First-principles data

When RhCu2In [P4/mmm] is calculated with MACE-MPA-0 (machine-learned potential), the incompressibility is 138 GPa.
In experiments on Fe2B (I4/mcm) at ambient pressure, the saturation moment per atom is 1.27 μB (extrapolated to 0 K). When tetragonal Fe2B [I4/mcm] (at 4 GPa) is calculated with DFT (LDA), the magnetic moment per atom is 1.3 μB per atom.
We ran DFT (r2SCAN) on ordered Ga0.5In0.5Bi [R3m] (remark: without LO-TO splitting) and found that its ω_max(Γ) is 177 1/cm.
We ran DD-RSH-CAM on NaAgO2 [C2/m] and found that its theoretical electronic band gap is 3.5 eV.
We ran DFT (r2SCAN) on delafossite CuGaO2 (at 10 GPa) and found that its min. optical phonon freq. at Γ (imag. as negative) is 130.5 1/cm, its ⟨ε∞⟩ is 5.579, its n∞ (orientational average) is 2.362 and its birefringence (ne − no) is -0.344.
When CuHf2As3 [P-4m2] is calculated with N12, the DOS near EF (about ±0.2 eV) is 0.367 states/eV per atom.
Measurements on ZnGeP2 (I-42d) find a static permittivity of 11.48 (chalcopyrite). We ran DFT-PBEsol on chalcopyrite ZnGeP2 (remark: doubtful) and found that its static dielectric constant is 14.
When Sc3CoNi2 [P4/mmm] is calculated with SevenNet-0 (machine-learned potential), the volume per atom is 16 Å3/atom.
In the lab, unstrained PbO2 (plattnerite, P42/mnm) shows a density of 9.42 g/cm³ (natural mineral). In the lab, unstrained PbO2 (rutile, P42/mnm) shows a = 4.946, c = 3.379 Å. We ran DFT (r2SCAN) on plattnerite (PbO2) (+1.5% uniaxial strain along [100]) and found that its lattice constant c is 3.395 Å, its ρ_calc is 9.359 g cm⁻³, its average nearest-neighbour interatomic distance is 2.173 Å, its minimum first-shell coordination distance d_min of O is 2.173 Å, its distance from O to its farthest first-shell neighbor is 2.177 Å and its mean strain normal to the load axis is -0.591 %.
When PbHg2ZnTe2S2 [Pmm2] is calculated with DFT (r2SCAN), the ρ_calc is 6.641 g cm⁻³, the average nearest-neighbour interatomic distance is 2.614 Å, the lattice parameter a is 4.413 Å, the b is 9.124 Å, the lattice constant c is 6.166 Å and the average bond length from Te to its 4 closest atoms is 2.845 Å.
When ZrHf2S2Se4 [P3m1] is calculated with r2SCAN+D3(BJ)+SOC, the direction-averaged hole mass mh (harmonic mean) is 0.264 m_0.
When TaRu5 [P-62m] is calculated with PBEsol+DMFT, the theoretical electronic band gap is 0.0 eV.
We ran RPA@r2SCAN on ordered PdAl0.5Ga0.5 [P4/mmm] and found that its E_f is -0.8 eV/atom.
We ran DFT (LDA) on hcp Au [P63/mmc] (+0.5% uniaxial strain along [11-20]) and found that its DOS near EF (about ±0.2 eV) is 0.284 states/eV per atom and its avg. Fermi velocity vF is 13.48 10⁵ m/s.
We ran RPA@r2SCAN on Sr2TeBrCl [P3m1] and found that its mixing enthalpy with respect to P-3m1 Sr2TeBr2 and P-3m1 Sr2TeCl2 is 6.297 meV per atom.
When BaIrF6 [R-3m] (+1.5% biaxial strain in the (11-20) plane, other dimensions held) is calculated with DFT (LDA), the DOS near EF (about ±0.2 eV) is 0.969 states/eV per atom, the spin polarization P close to the Fermi level is -92.44 % and the maximum local spin moment is 0.678 Bohr magnetons.